First-principles data

| compound | case | method | remark | result |
|---|---|---|---|---|
| OSiMe3/OH-terminated a-SiO₂ (2.1 and 2.1 groups/nm², respectively) | band of the O-H stretch of hydrogen-bonded OH bonded to Si (one mode per cell), 1.5 nm² per periodic cell | PBEsol | not checked against measurements; one small patch, and a learned potential made the glass | IR intensity per cell with the field normal to the surface 31 km/mol |
| H-terminated Si(110) (apart from the reaction site) | band of the bend of SiH bonded to three Si (mixed with the bend of SiH bonded to Ge and two Si; one mode per cell) at the reacting site before the step SiH2Cl2(g) → SiHCl2* + H* (at two bonded surface atoms (bare Ge and bare Ge)), 1.3 nm² per periodic cell | PBEsol | not checked against measurements; rough, from few k-points | IR band intensity per simulation cell (sum over both field directions parallel to the surface) 210 km/mol |